First-principles data

formula, system, theory, remark, E_seg relative to an interstitial site in bulk Ir (negative if bound) [eV]
B at the Σ9 (221)[1-10] symmetric tilt grain boundary in fcc Ir, "substituting for Ir on the boundary plane, one solute atom per 0.89 nm²", r²SCAN, this method missed its lab check, -0.35